At the ωB97M-V//ωB97X-D3(BJ) level, the gas-phase dissociation PhPO3H2⁻ → C6H6O3P (SMILES [O]P(=O)(O)c1ccccc1) + H⁻ (parent molecule: phenylphosphonic acid) (remark: not checked against measurements; the ion is at best metastable) shows a dissociation energy at 0 K of 4.02 eV.
According to ωB97M-V//ωB97X-D3(BJ), the unimolecular decomposition of the free CBr cation to Br + C⁺ (remark: not checked against measurements) has a dissociation energy at 0 K of 5.94 eV.
According to ωB97M-V//ωB97X-D3(BJ), the gas-phase dissociation MoO2EtCl⁻ → MoO2Cl + C2H5⁻ (remark: not checked against measurements) has a dissociation energy at 0 K of 5.30 eV.
According to ωB97M-V//ωB97X-D3(BJ), the unimolecular decomposition Cr(CO)$_{3}$⁻ → CO + Cr(CO)$_{2}$⁻ in vacuum (remark: not checked against measurements; a ground state's spin is unsure; spin-contaminated) has a dissociation energy at 0 K of 1.46 eV.
At the ωB97M-V//ωB97X-D3(BJ) level, the gas-phase dissociation AlF3(py)⁺ → AlF3⁺ + pyridine (py: pyridine) (remark: not checked against measurements) shows a dissociation energy at 0 K of 5.43 eV.
At the ωB97M-V//ωB97X-D3(BJ) level, the gas-phase release of a singly charged bromine cation from Si(O)HBr⁺ to form Si(O)H (remark: not checked against measurements; the ion is at best metastable) shows a dissociation energy at 0 K of 4.96 eV.
At the ωB97M-V//ωB97X-D3(BJ) level, O⁻ formation from gas-phase RuOI$_{2}$⁻ by neutral loss of RuI$_{2}$ (remark: not checked against measurements; unsure, as CCSD(T) disagrees) shows a dissociation energy at 0 K of 6.02 eV.
At the ωB97M-V//ωB97X-D3(BJ) level, the gas-phase dissociation AlMe2Cl⁻ → AlMeCl⁻ + CH3 (remark: not checked against measurements) shows a dissociation energy at 0 K of 2.25 eV.
According to ωB97M-V//ωB97X-D3(BJ), the gas-phase dissociation GeH(OMe)2⁻ → Ge(OMe)2 + H⁻ (remark: not checked against measurements) has a dissociation energy at 0 K of 2.41 eV.
At the ωB97M-V//ωB97X-D3(BJ) level, the gas-phase dissociation Cu(dmap)2⁺ → Cu(dmap) + dmap⁺ (rearranged) (dmap: 1-dimethylamino-2-propoxo) (remark: not checked against measurements) shows a dissociation energy at 0 K of 1.75 eV.
At the ωB97M-V//ωB97X-D3(BJ) level, the gas-phase dissociation Hacnac⁻ → CH3NHC(CH3)CHCO + CH3⁻ (parent molecule: 4-methylamino-3-penten-2-one) (remark: not checked against measurements; more diffuse functions might bind the anion more; the ion is at best metastable; a dipole-bound anion wouldn't show in this basis) shows a dissociation energy at 0 K of 3.19 eV.
According to ωB97M-V//ωB97X-D3(BJ), the gas-phase dissociation GeCl2(OEt)⁻ → GeCl(OEt) + Cl⁻ (remark: not checked against measurements) has a dissociation energy at 0 K of 1.77 eV.
At the ωB97M-V//ωB97X-D3(BJ) level, the gas-phase dissociation GeMe(CF3)⁺ → GeMe⁺ + CF3 (remark: not checked against measurements) shows a dissociation energy at 0 K of 0.89 eV.
According to ωB97M-V//ωB97X-D3(BJ), the gas-phase dissociation V(NMe2)3⁺ → V(NMe2)2⁺ + NMe2 (remark: not checked against measurements) has a dissociation energy at 0 K of 3.08 eV.
According to ωB97M-V//ωB97X-D3(BJ), gas-phase decomposition of the Si(CF$_{3}$)$_{3}$⁻ anion to CF$_{3}$⁻ and neutral Si(CF$_{3}$)$_{2}$ (remark: not checked against measurements) has a dissociation energy at 0 K of 4.10 eV.
At the ωB97M-V//ωB97X-D3(BJ) level, the reaction C(OH)⁺(g) → C⁺(g) + OH(g) (remark: not checked against measurements) shows a dissociation energy at 0 K of 8.98 eV.
According to ωB97M-V//ωB97X-D3(BJ), the gas-phase dissociation tBuNH2⁺ → NHtBu + H⁺ (parent molecule: tert-butylamine) (remark: not checked against measurements) has a dissociation energy at 0 K of 9.18 eV.
According to ωB97M-V//ωB97X-D3(BJ), the gas-phase fragmentation of precursor ion HfCl(OH)$_{2}$⁺ to product ion HfCl(OH)⁺ and neutral OH (remark: not checked against measurements) has a dissociation energy at 0 K of 5.76 eV.
According to ωB97M-V//ωB97X-D3(BJ), the gas-phase release of a singly charged fluorine cation from ReF$_{5}$⁺ to form ReF$_{4}$ (remark: not checked against measurements) has a dissociation energy at 0 K of 11.05 eV.
At the ωB97M-V//ωB97X-D3(BJ) level, the gas-phase dissociation Si(iPr)F3⁺ → SiF3⁺ + iPr (remark: not checked against measurements) shows a dissociation energy at 0 K of 2.83 eV.
According to ωB97M-V//ωB97X-D3(BJ), F loss from RuFCl3⁺ to give RuCl3⁺ in the gas phase (remark: not checked against measurements) has a dissociation energy at 0 K of 2.84 eV.
According to ωB97M-V//ωB97X-D3(BJ), the gas-phase dissociation MoCl3(OMe)⁺ → MoCl3 + OCH3⁺ (rearranged) (remark: not checked against measurements) has a dissociation energy at 0 K of 2.15 eV.
According to ωB97M-V//ωB97X-D3(BJ), the gas-phase dissociation BMe2(SMe)⁺ → BMe2 + SMe⁺ (remark: not checked against measurements) has a dissociation energy at 0 K of 4.84 eV.
At the ωB97M-V//ωB97X-D3(BJ) level, the gas-phase release of a singly charged fluorine cation from ZrOF$_{2}$⁺ to form ZrOF (remark: not checked against measurements) shows a dissociation energy at 0 K of 13.54 eV.